Calculated properties

crystal, theory, remark, segregation energy from its most stable site in bulk Mo (negative if bound) [eV]
H diffusion along the Σ11 (113)[1-10] symmetric tilt grain boundary in bcc Mo, RPBE, the same calculation in r2SCAN missed its lab check, -0.86